Calculated properties

Crystal & Space group & Case & Theory & Theoretical band gap [eV] \\
\hline
CsTlClI & P4mm & (110) surface, 13.7 Å film & HSE06@PBE & 3.69 \\
triclinic ordered RbBSe$_{2.25}$S$_{0.75}$ & P1 & - & r²SCAN & 2.00 \\